DFT results

* Os [P63/mmc], La on Os's site at the I2 stacking fault on (0001): r2SCAN meta-GGA (remark: this method missed its lab check) change in the fault energy per 1% of sites (estimated for a dilute random solution) -91.5 mJ/m²